Compound & Space group & Case & Theory & Remark & Result \\
\hline
monoclinic ordered Mg₀.₅Cd₀.₂₅Zn₀.₂₅O (010) surface & #8 & 8.3 Å thick layer & HSE06 hybrid DFT & - & surface formation energy 1.1 J/m² \\
tetragonal Yb₂H₂BrCl & #99 & - & TPSS & doubtful: it includes the strain energy of another functional's geometry & ΔE_mix vs. P4/nmm YbHCl and P4/nmm YbHBr 8.977 meV per atom \\
monoclinic Ni₃IrB₂ (001) surface & #12 & 12.0 Å thick layer & HSE06 hybrid DFT & - & near-Fermi-level density of states (DOS, window half-width ≈ 0.2 eV) 0.349 states/eV per atom \\
TiAgIn & P63/mmc & (11-20) surface, 9.3 Å film & r2SCAN meta-GGA & - & workfunction 4.5 eV \\
trigonal Ni₆YGe₆ & #162 & neutral V_{Ni} center, vs. pure elements, 39 atoms/cell & GGA-PBEsol & - & ΔEf 1.1 eV \\
α-ZrI₂ & - & 2D slab, 4 layers thick & HSE12 & - & valence band maximum below the vacuum level 4.4 eV \\
monoclinic WTa₃Se₈ & #8 & neutral V_{Se} center (site 4 of 8), vs. pure elements, 36 atoms/cell & r2SCAN+D3(BJ) & - & ΔEf 2.5 eV \\
cubic Gd₄Sb₃ & #220 & In_{Sb} center, 1 in every 12 substituted & GGA-PBEsol & - & near-Fermi-level density of states (DOS, window half-width ≈ 0.4 eV) 2.983 states/eV per atom; spin polarisation in the vicinity of the Fermi level -74.17 %; total spin moment per cell 119.1 μB; largest atomic spin magnetic moment 7.231 μB \\
rhombohedral Hg₆BeTe₇ & #146 & neutral Cuᵢ center, vs. pure elements, 28 atoms/cell & PET-OMat-S (machine-learned potential) & - & ΔEf 0.8 eV \\
trigonal ordered TaWS₀.₅Se₃.₅ & #156 & neutral V_{W} center (next to 6 Se), vs. pure elements, 48 atoms/cell & HSE06+D3(BJ) & doubtful: it includes the strain energy of another functional's geometry & ΔEf 5.7 eV \\
tetragonal AlIn₂PSb₂ & #119 & Pb_{Al} center, 1 in every 5 substituted & HSE06 hybrid DFT & - & calculated highest occupied to lowest unoccupied eigenvalue gap 0.000 eV \\
triclinic Ti₂HfN₃ & #2 & neutral V_{Ti} center (site 2 of 2), vs. pure elements, 24 atoms/cell & HSE06 hybrid DFT & doubtful: it includes the strain energy of another functional's geometry & ΔEf 3.0 eV \\